[DFT (r2SCAN)] AgInSe2 in R3m, (11-20) facet, t_film = 8.6 Å: nearest-neighbor distance averaged over all atoms = 2.557 Å, film thickness (nucleus to nucleus) = 7.700 Å, minimum distance between any two atoms = 2.488 Å
[DFT (r2SCAN)] B5SbAs4 in R3m, (11-20) facet, t_film = 6.9 Å: nearest-neighbor distance averaged over all atoms = 2.049 Å, film thickness (nucleus to nucleus) = 6.198 Å, minimum distance between any two atoms = 1.996 Å
[DFT (r2SCAN)] Pt2Cu13 in P-1, (100) surface, 10.6 Å film: nearest-neighbor distance averaged over all atoms = 2.481 Å, film thickness (nucleus to nucleus) = 10.01 Å, minimum distance between any two atoms = 2.429 Å
[DFT-PBEsol] VGe2O6 in C2/c, (001) facet, t_film = 5.2 Å: nearest-neighbor distance averaged over all atoms = 1.755 Å, film thickness (nucleus to nucleus) = 4.785 Å, minimum distance between any two atoms = 1.673 Å
[hybrid DFT (HSE06)] FrLuS2 in R-3m, (11-20) facet, t_film = 4.0 Å: nearest-neighbor distance averaged over all atoms = 2.839 Å, film thickness (nucleus to nucleus) = 2.953 Å, minimum distance between any two atoms = 2.558 Å
[DFT (r2SCAN)] Mg2RhAu in P4/mmm, (110) facet, t_film = 6.9 Å: nearest-neighbor distance averaged over all atoms = 2.687 Å, film thickness (nucleus to nucleus) = 4.639 Å, minimum distance between any two atoms = 2.595 Å
[DFT (r2SCAN)] Sr2AuAl in R3m, (11-20) surface, 4.5 Å film: nearest-neighbor distance averaged over all atoms = 2.811 Å, film thickness (nucleus to nucleus) = 2.747 Å, minimum distance between any two atoms = 2.523 Å
[DFT-PBEsol] Pu2O3 in P-3m1, (10-11) surface, 8.5 Å film: nearest-neighbor distance averaged over all atoms = 2.224 Å, film thickness (nucleus to nucleus) = 7.577 Å, minimum distance between any two atoms = 2.135 Å
[hybrid DFT (HSE06)] BeGeN2 in Pna21, (010) facet, t_film = 14.8 Å: nearest-neighbor distance averaged over all atoms = 1.745 Å, film thickness (nucleus to nucleus) = 13.25 Å, minimum distance between any two atoms = 1.588 Å
[DFT (r2SCAN)] Y2ZnSn in P21/m, (100) facet, t_film = 11.2 Å: nearest-neighbor distance averaged over all atoms = 2.891 Å, film thickness (nucleus to nucleus) = 9.866 Å, minimum distance between any two atoms = 2.721 Å
[DFT (r2SCAN)] ScRhPtIn in I-4m2, (100) facet, t_film = 12.8 Å: nearest-neighbor distance averaged over all atoms = 2.734 Å, film thickness (nucleus to nucleus) = 11.47 Å, minimum distance between any two atoms = 2.552 Å
[DFT (r2SCAN)] Ag2HgGeSe2Te2 in Fmm2, (110) facet, t_film = 6.1 Å: nearest-neighbor distance averaged over all atoms = 2.491 Å, minimum distance between any two atoms = 2.296 Å
[DFT (r2SCAN)] TiNbWAl in F-43m, (110) facet, t_film = 6.7 Å: nearest-neighbor distance averaged over all atoms = 2.705 Å, film thickness (nucleus to nucleus) = 4.592 Å, minimum distance between any two atoms = 2.629 Å
[DFT (r2SCAN)] LaY2In6 in P6/mmm, (10-10) facet, t_film = 7.4 Å: nearest-neighbor distance averaged over all atoms = 3.089 Å, film thickness (nucleus to nucleus) = 5.415 Å, minimum distance between any two atoms = 2.877 Å
[DFT (r2SCAN)] NiCu5 in P-3m1, (10-10) facet, t_film = 4.3 Å: nearest-neighbor distance averaged over all atoms = 2.418 Å, film thickness (nucleus to nucleus) = 3.461 Å, minimum distance between any two atoms = 2.340 Å
[DFT (r2SCAN)] RuRh3 in P63/mmc, (0001) facet, t_film = 6.5 Å: nearest-neighbor distance averaged over all atoms = 2.613 Å, film thickness (nucleus to nucleus) = 4.262 Å, minimum distance between any two atoms = 2.610 Å
[DFT (r2SCAN)] RuNi4Al5 in C2/m, (100) facet, t_film = 5.9 Å: nearest-neighbor distance averaged over all atoms = 2.396 Å, film thickness (nucleus to nucleus) = 4.673 Å, minimum distance between any two atoms = 2.304 Å
[DFT (r2SCAN)] V11Pt in Immm, (001) facet, t_film = 12.4 Å: nearest-neighbor distance averaged over all atoms = 2.495 Å, film thickness (nucleus to nucleus) = 10.38 Å, minimum distance between any two atoms = 2.421 Å
[DFT (r2SCAN)] Mg2Si in Fm-3m, (111) facet, t_film = 11.0 Å: nearest-neighbor distance averaged over all atoms = 2.704 Å, film thickness (nucleus to nucleus) = 8.753 Å, minimum distance between any two atoms = 2.668 Å
[DFT (r2SCAN)] Sc2Au3In in P-3m1, (10-10) facet, t_film = 4.1 Å: nearest-neighbor distance averaged over all atoms = 2.787 Å, film thickness (nucleus to nucleus) = 2.679 Å, minimum distance between any two atoms = 2.715 Å
[DFT-PBEsol] HfTiNbSn, slab cut parallel to the (110) plane, approximately 12 Å thick, with In on the outermost Sn sites: nearest-neighbor distance averaged over all atoms = 2.797 Å, thickness excluding van der Waals radii = 10.38 Å, nearest-neighbor distance between a substituted site and the rest of the film = 2.964 Å
[DFT (r2SCAN)] Y2NiIn in P4/mmm, (110) surface, 7.2 Å film: nearest-neighbor distance averaged over all atoms = 2.948 Å, film thickness (nucleus to nucleus) = 4.917 Å, minimum distance between any two atoms = 2.658 Å
[DFT (r2SCAN)] RhPdAs in P-62m, (10-10) facet, t_film = 5.6 Å: nearest-neighbor distance averaged over all atoms = 2.426 Å, film thickness (nucleus to nucleus) = 4.088 Å, minimum distance between any two atoms = 2.356 Å
[DFT (r2SCAN)] Mg3Hf2 in R-3m, (11-20) facet, t_film = 6.3 Å: nearest-neighbor distance averaged over all atoms = 3.037 Å, film thickness (nucleus to nucleus) = 4.675 Å, minimum distance between any two atoms = 2.916 Å